At the HSE06 level, the (110) surface of Ta4W5Mo [P4/mmm] (9.0 Å film) (remark: doubtful: it includes the strain energy of another functional's geometry) shows a surface energy per unit area of 3.30 J/m^2.

At the PET-MAD-S 1.6 (machine-learned potential) level, the (111) surface plane of Mg$_{3}$Ga [Pm$\bar{3}$m] (thickness t = 5.0 Å) shows a surface energy per unit area of 0.64 J/m^2.

According to HSE06, the (010) surface plane of Sc$_{2}$VC$_{2}$ [C2/c] (thickness t = 9.7 Å) (remark: doubtful: it includes the strain energy of another functional's geometry) has a surface energy per unit area of 2.27 J/m^2.

At the PBEsol level, the (100) surface plane of ScRuCoP$_{2}$ [I$\bar{4}$m2] (thickness t = 7.6 Å) shows a surface energy per unit area of 2.09 J/m^2.

According to PET-MAD-S 1.6 (machine-learned potential), the (110) surface plane of Mg$_{3}$Sc$_{4}$Al [P4/mmm] (thickness t = 4.9 Å) has a surface energy per unit area of 1.17 J/m^2.

At the vdW-DF2 level, the (11$\bar{2}$0) surface plane of IrRhNi$_{2}$Al$_{4}$ [R$\bar{3}$m] (thickness t = 4.2 Å) (remark: doubtful: it includes the strain energy of another functional's geometry) shows a surface energy per unit area of 1.14 J/m^2.

At the HSE06 level, the (110) surface of Nb2WMo [Fm-3m] (9.0 Å film) (remark: doubtful: it includes the strain energy of another functional's geometry) shows a surface energy per unit area of 2.93 J/m^2.

According to r2SCAN, the (101) surface plane of MgV$_{2}$Ir$_{3}$ [P4/mmm] (thickness t = 8.2 Å) has a surface energy per unit area of 2.51 J/m^2.

According to PBEsol, the (010) surface plane of CuVO$_{3}$ [Cm] (thickness t = 9.4 Å) has a surface energy per unit area of 0.87 J/m^2.

According to BEEF-vdW, the (11$\bar{2}$0) surface plane of WRuNiSi$_{3}$ [R3m] (thickness t = 7.8 Å) (remark: doubtful: it includes the strain energy of another functional's geometry) has a surface energy per unit area of 1.73 J/m^2.

According to HSE06, the (110) surface plane of Pd$_{3}$NiCu$_{2}$ [P4/mmm] (thickness t = 4.1 Å) (remark: doubtful: it includes the strain energy of another functional's geometry) has a surface energy per unit area of 1.30 J/m^2.

According to r2SCAN, the (010) surface plane of Ca$_{2}$MnBiO$_{6}$ [C2/m] (thickness t = 11.1 Å) (remark: not the ground state) has a surface energy per unit area of 0.85 J/m^2.